First-principles data

Sr2CuFeO3S [P4/nmm], (001)-oriented surface, top layer half a layer of Cu, then S; r2SCAN; vertical relaxation of surface copper (negative towards the centre of the slab): -0.56 Å
B2 BaTe, (100)-oriented surface, top layer half a layer of Te, then Ba; r2SCAN+rVV10; vertical relaxation of surface tellurium (negative towards the centre of the slab): -0.33 Å
Ga7AlSb8 [F-43m], interstitial Ga; r2SCAN+rVV10 with HSE06 band edges (remark: further charges may be stable); transition level ε(+/0) measured from the VBM: 0.92 eV; donor ionization energy (+/0): 0.01 eV
ZrxSn1−xO2 (x = 0.875) [P21/c], random solid solution; r2SCAN; formation energy: -3.49 eV per atom
ZnGa3ON3 [P1], interstitial H, in the growth that favours it most; r2SCAN with HSE06 band edges; defect formation energy of the +1 charge state for E_F at the valence band edge: -0.35 eV; defect formation energy of the 0 charge state for E_F at the valence band edge: 2.24 eV; defect formation energy of the -1 charge state for E_F at the valence band edge: 5.07 eV
Sr4AlNbO8 [P21/c], (001)-oriented surface, top layer Sr, then O, from the bulk band edges; r2SCAN; ionization potential: 3.51 eV
polar orthorhombic HfO2 [Pca21], O-site F adjacent to Hf-site La; r2SCAN; minimum computed energy of the pair at 3.26 Å relative to the pair at its shortest separation (total charge 0): 0.31 eV; minimum computed energy of the pair at 3.52 Å relative to the pair at its shortest separation (total charge 0): 0.17 eV; minimum computed energy of the pair at 4.02 Å relative to the pair at its shortest separation (total charge 0): 0.18 eV; minimum computed energy of the pair at 4.34 Å relative to the pair at its shortest separation (total charge 0): 0.04 eV; minimum computed energy of the pair at 4.46 Å relative to the pair at its shortest separation (total charge 0): 0.17 eV; minimum computed energy of the pair at 4.75 Å relative to the pair at its shortest separation (total charge 0): 0.16 eV
PtP2O6 [Pmna], vacancy on the O sublattice, site 8i at 0.11 0.26 0.83; DD-RSH-CAM (remark: further charges may be stable); acceptor ionization energy (0/-): 4.78 eV; transition level ε(0/-) measured down from the CBM: 2.38 eV; transition level ε(-/2-) measured from the VBM: 6.18 eV; transition level ε(-/2-) measured down from the CBM: 0.97 eV
Mn2FeAl [Pmmm], (010)-oriented surface, top layer Mn, then Fe; r2SCAN; work function Φ: 3.86 eV
diamond cubic Si [Fd-3m], C on Si's site next to Pt on Si's site; HSE06; association energy (positive if bound) for C_{Si}^0 + Pt_{Si}^0 → (C_{Si}–Pt_{Si})^0: 0.70 eV; association energy (positive if bound) for C_{Si}^0 + Pt_{Si}^- → (C_{Si}–Pt_{Si})^-: 0.59 eV
Ti3Se4 [C2/m], dilute Fe solute; r2SCAN (remark: it replaces Ti; with a chemical potential of -1.29 eV for the replaced atom); heat of solution with respect to the pure elemental solute: 0.54 eV
cubic Sc2O3 [Ia-3], Sc-site Al adjacent to O-site N; PBE0; transition level ε(2+/0) measured from the VBM: 2.50 eV; acceptor ionization energy (0/-): 2.84 eV
ErPO4 [I41/amd], O-site Cl; r2SCAN with HSE06 band edges (remark: 4f levels left out); transition level ε(+/-) measured from the VBM: 4.51 eV; transition level ε(+/-) measured down from the CBM: 3.57 eV
SrMgCoF6 [P-31c], (10-10) surface, ending in Co (out of MgCo) over half a plane of F, half a plane of F, Mg (out of MgCo) and Sr2F4; r2SCAN+U; surface energy γ: 0.81 J/m2
ScCrN2 [R-3m], (10-11)-oriented surface, top layer half a layer of Sc, then N, from the bulk band edges; HSE06; ionization potential: 2.83 eV
α-quartz SiO2 [P3221], B on Si's site next to Ga on Si's site; PBE0; transition level ε(-/2-) measured from the VBM: 4.04 eV
Cu2SiS3 [Cmc21], Si-on-S antisite, site 4a at 0 0.34 0.84; HSE06 (remark: further charges may be stable); ZPL energy for electron capture by the 0 charge state: 1.64 eV; relaxation energy for electron capture in charge state 0: 0.16 eV; mean phonon energy E_ph for capture of an electron by the 0 charge state: 46 meV; lower bound on the Huang–Rhys factor S for electron capture in charge state 0: 3.6; classical barrier height E_b for radiationless electron capture at defect charge 0: 3.31 eV; emission peak energy for radiative electron capture in charge state 0: 1.48 eV
wurtz-kesterite Ag2CdSnS4, vacancy on the Ag sublattice, site 2a at 0.26 0.33 0.75; DD-RSH-CAM (remark: further charges may be stable); transition level ε(+/-) measured from the VBM: 0.35 eV; transition level ε(+/-) measured down from the CBM: 1.72 eV
KNiPO4·H2O [Pmn21], (110)-oriented surface, top layer H (out of KH), then O, H, O, K (out of KH) and Ni, from the bulk band edges; HSE06; ionization potential: 6.72 eV
BaV(PO4)2 [C2/m], (100)-oriented surface, top layer O, then O, from the bulk band edges; HSE06; electron affinity χ: 5.78 eV
MgBeSn2P4 [I-4], Mg on Sn's site, site 2d at 0 0.5 0.75, in the growth that favours it most; r2SCAN with HSE06 band edges (remark: further charges may be stable); defect formation energy of the -1 charge state for E_F at the valence band edge: 2.87 eV; defect formation energy of the -2 charge state for E_F at the valence band edge: 3.20 eV
ordered Hg0.125Cd0.875Te [F-43m], Te-site F, site 16e at 0.87 0.87 0.87; HSE06; transition level ε(+/-) measured from the VBM: 1.10 eV; transition level ε(+/-) measured down from the CBM: 0.18 eV
OsSbSe [P21/c], F on Se's site; r2SCAN with HSE06 band edges; transition level ε(+/0) measured from the VBM: 0.83 eV; donor ionization energy (+/0): 0.96 eV; acceptor ionization energy (0/-): 0.89 eV; transition level ε(0/-) measured down from the CBM: 0.90 eV
Nb3VSe6 [P6322], (10-10) surface, ending in half a plane of Nb2Se4 over Nb2VSe4; r2SCAN; isotropic part of the surface stress tensor (positive for tension): 0.6 N/m